Calculated properties

Crystal; Symmetry; Case; Theory; Remark; Result
Mg2Pt3Ga2; R-3m; -; DFT (r2SCAN); -; "lattice parameter along the a axis 4.326 Å; lattice parameter c 21.25 Å"
orthorhombic Sc4PtAu3; Pmmm; neutral V_{Sc} (next to 4 Au and 4 Pt), 32-atom host supercell, chemical potentials taken from the elemental phases; hybrid DFT (HSE06); doubtful: it includes the strain energy of another functional's geometry; formation energy 1.67 eV
orthorhombic MgCoAs; Pnma; (010) face, film thickness 3.9 Å; PET-OMat-S (machine-learned potential); -; surface energy 0.90 J/m2
copper aluminate spinel; -; -; DFT (PBEsol); -; computed E_gap 0.00 eV
CoNiCu; P4mm; -; EAM (force field); without LO-TO splitting; highest phonon wavenumber at q = 0 (without LO–TO splitting) 309 cm^-1
rhombohedral BaLaTe2; R-3m; Se_{Te}, 1 of 14 replaced; PET-OMAD-S (machine-learned potential); -; ΔE_sub -0.68 eV
YZrPSe; R3m; neutral P vacancy, 28-atom cell, from the pure elements; DFT (r2SCAN); -; formation energy 4.45 eV
trigonal Nb4Mo5; P-3m1; Ti_{Nb} (next to 8 Mo and 6 Nb), 1 of 16 replaced; DFT (r2SCAN); -; electronic DOS in a window of about ±0.4 eV centered on the Fermi energy 0.591 states/eV per atom